Calculated properties

Bi2MgTe4 (R-3m) | r2SCAN+rVV10 | frequency of the highest phonon mode: 237 cm⁻¹ | maximum ωLO(Γ): 237 cm⁻¹ | average phonon frequency ⟨ω⟩: 97 cm⁻¹ | Debye temperature θD from the average phonon frequency: 186 K | largest phonon band gap: 8 cm⁻¹ | zero-point energy: 18.0 meV atom⁻¹
Sn4TeSe2S (P2/m), electron carriers | r2SCAN with spin–orbit coupling (remark: The undoped crystal's own electrons and holes change the coefficient by 10 μV/K or more up to 10²⁰ per cm³ at 300 K, up to 10²⁰ at 600 K and up to 10²⁰ at 900 K, and the second set's often at heavier doping and lower temperature too. Those values, of which some even have their sign reversed, hang on the overlap, and on giving electrons and holes the same relaxation time. r2SCAN can close a real gap. HSE06 gives these bands no gap) | Seebeck coefficient S at T = 300 K and doping concentration 1e+18 cm⁻³: -50 μV K⁻¹ | Seebeck coefficient S at T = 300 K and doping concentration 1e+19 cm⁻³: -55 μV K⁻¹ | Seebeck coefficient S at T = 300 K and doping concentration 1e+20 cm⁻³: -44 μV K⁻¹ | Seebeck coefficient S at T = 300 K and doping concentration 1e+21 cm⁻³: -29 μV K⁻¹
Ba2YAg5S6 (C2/m), T = 300 K | DFT-r2SCAN | a-axis lattice thermal conductivity: 0.58 W/m-K | b-direction phonon thermal conductivity kph: 0.79 W/m-K | lattice thermal conductivity along [001]: 0.53 W/m-K
Sr4SnS5 (I4) | r2SCAN+rVV10 | mean force-constant self-term for Sr: 85 N/m | mean force-constant self-term for Sn: 67 N/m | mean force-constant self-term for S: 77 N/m
NaScCl4 (Pbcn), free holes | HSE06 with spin–orbit coupling (remark: The holes are so heavy that they may hop rather than move in bands, which the calculation assumes) | Seebeck coefficient S at T = 600 K and doping concentration 1e+18 cm⁻³: 775 μV K⁻¹ | Seebeck coefficient S at T = 600 K and doping concentration 1e+19 cm⁻³: 576 μV K⁻¹ | Seebeck coefficient S at T = 600 K and doping concentration 1e+20 cm⁻³: 379 μV K⁻¹ | Seebeck coefficient S at T = 600 K and doping concentration 1e+21 cm⁻³: 189 μV K⁻¹
Hf3C2N (Immm) | DFT-r2SCAN | closest Hf–C contact distance: 2.29 Å | closest Hf–N contact distance: 2.30 Å
In2Te5 (diindium pentatelluride) (I4/m) | r2SCAN+rVV10 | rate of change of the top mode's frequency with pressure: 4.2 cm-1/GPa | Grüneisen parameter of the highest-frequency mode: 0.46 | lowest mode Grüneisen constant from 50 cm-1 upwards: 0.2 | B: 21 GPa
MgIr2O6 (P42/mnm) | DFT-r2SCAN | Δa/a (%) per 1% ΔV/V: 0.40 | percent expansion of the c axis for 1% volume expansion: 0.21